First-principles data

A15 V3Au (space group Pm-3n) by LDA => density of states within about 0.4 eV of the Fermi level 1.430 states/eV per atom
CaPdPtGe2 (space group I-4m2), neutral vacancy on the Ca sublattice (VCa), 25-atom supercell by PBEsol => density of states within about 0.4 eV of the Fermi level 0.506 states/eV per atom
Mg2NiCu (space group Fm-3m), (110) surface, 4.3 Å film by r2SCAN+rVV10 (remark: doubtful: it includes the strain energy of another functional's geometry) => surface energy 1.22 J/m²
TlAgMnSnBr6 (space group R3) by r2SCAN => formation energy -0.97 eV per atom
Hf2Rh2In (space group P4/mbm), (100) surface, slab thickness = 3.8 Å by PBEsol => work function 4.00 eV
L11 PtCu, Sn substitutional on Pt (SnPt), doped with 12.5% tin by HSE06 => density of states within about 0.4 eV of the Fermi level 0.263 states/eV per atom
Sc2TaRh9 (space group P4/mmm), neutral vacancy on the Sc sublattice (VSc), supercell size: 48 atoms, reference: pure elements by PBEsol => formation energy 4.82 eV
TiNb5Co16Al2 (space group Fmmm) by PBEsol => density 8.823 g/cm³, mean distance to the nearest neighbour 2.496 Å, lattice constant a 6.992 Å, lattice constant b 7.296 Å, lattice constant c 22.27 Å, mean distance from Ti to its 12 nearest neighbours 2.524 Å
LaPtAs (space group P63/mmc), neutral vacancy on the Pt sublattice (VPt), supercell size: 24 atoms, reference: pure elements by r2SCAN+SOC (remark: doubtful: it includes the strain energy of another functional's geometry) => formation energy 1.14 eV
Sc2Sb2S3Se3 (space group R3m), Cl substitutional on S (ClS) (site 1 of 3), site fraction 1/12 by r2SCAN+D3(BJ) => calculated widest gap near the Fermi level 1.269 eV, calculated gap between filled and empty levels 0.000 eV
AuCd-type MoPt by PBEsol => formation energy -0.36 eV per atom
Ca3RhCu (space group Pmmn) by r2SCAN+SOC (remark: doubtful) => density of states within about 0.2 eV of the Fermi level 0.509 states/eV per atom